Computed values

Crystal  Space group  System  Method  Remark  Result
monoclinic W3Mo2 (100) surface  C2/m  19.5 Å film  PBEsol  doubtful: it includes the strain energy of another functional's geometry  surface energy σ 3.7 J/m^2
monoclinic Mo2SSe3  P2/m  free-standing 2D crystal, 1 layer  HSE06@PBE  -  calculated E_g 2.0 eV